Computed values

- CoWP2 in P63/mmc, (11-20) surface, 8.2 Å film: N12 D(E) averaged from about 0.2 eV below to about 0.2 eV above E_F 0.672 states/eV per atom